Computed values

Formula  Symmetry  System  Theory  Remark  Result
Pt2Pd3  I4/mmm  +1.5% biaxial strain in the (110) plane  SevenNet-l3i5 (machine-learned potential)  -  lowest optical phonon at the zone centre (negative if imaginary) 54.49 cm⁻¹
Mg3Y2Sc  P4/mmm  -  HSE06  -  density of states within about 0.2 eV of the Fermi level 0.928 states/eV per atom
hexagonal Nb₄B₂SnTe  P-6m2  +1.2% uniaxial strain along [11-20]  r²SCAN  -  lattice constant a 3.424 Å; lattice constant c 13.11 Å; density 7.922 g/cm³; mean distance to the nearest neighbour 2.438 Å; shortest distance from B to its first shell of neighbours 2.277 Å; longest distance from B to its first shell of neighbours 2.300 Å
2H-VTe₂  -  -  LDA  doubtful: it includes the strain energy of another functional's geometry  formation energy -0.24 eV/atom
monoclinic Ge₄S₂SeTe  Cm  -  GGA-PBEsol  -  shortest distance from S to its first shell of neighbours 2.498 Å; longest distance from S to its first shell of neighbours 2.569 Å
LaAuZnP2  P3m1  -  PET-OMat-S (machine-learned potential)  doubtful: the cell is unstable against strain in DFT  elastic constant C11 144.8 GPa; elastic constant C12 49.30 GPa; elastic constant C13 37.75 GPa; elastic constant C33 109.9 GPa; elastic constant C44 -4.80 GPa
tetragonal Ba₃PtO₄  I4/mmm  +1% biaxial strain in the (001) plane  r2SCAN+SOC  -  volume 18.5 Å³/atom
cubic Mg₃CdS₄  P-43m  -2.25% uniaxial strain along [001]  GGA-PBEsol  -  lowest optical phonon at the zone centre (negative if imaginary) 76.22 cm⁻¹; mean lattice thermal conductivity at 300 K 10.10 W/(m K); lattice thermal conductivity across the c axis at 300 K 10.17 W/(m K); lattice thermal conductivity along the c axis at 300 K 9.976 W/(m K); mean lattice thermal conductivity at 300 K with a single isotope of each element 10.39 W/(m K)
triclinic RbCdYBrCl₅  P1  -  GGA-PBEsol  -  static dielectric constant 7.0
cubic ScNbCo₄  F-43m  +1% biaxial strain in the (110) plane  r²SCAN  -  density 8.089 g/cm³; mean distance to the nearest neighbour 2.497 Å; shortest distance from Nb to its first shell of neighbours 2.774 Å; longest distance from Nb to its first shell of neighbours 2.930 Å; strain normal to the (110) plane -0.782 %
trigonal ScInN₂  P3m1  -3% uniaxial strain along [1-100]  GGA-PBEsol  -  energy relative to the unstrained cell 5.679 meV/atom; uniaxial stress, positive in tension -3.927 GPa
monoclinic Cs₂Rb₄OTe₂  C2/m  -  LDA (VWN)  -  electron effective mass 0.24 m_e
tetragonal Hf₄RhGa  P4/mmm  -  PET-MAD-S 1.6 (machine-learned potential)  -  lowest optical phonon at the zone centre (negative if imaginary) 59.52 cm⁻¹
tetragonal ScAu₂Sn  P4/mmm  -  OFR2  -  volume 19.2 Å³/atom
Na2CdOTe  P4/mmm  -  r²SCAN  -  volume 19.4 Å³/atom
orthorhombic CaZnO₂  Cmcm  -  HSE06  -  theoretical band gap 3.89 eV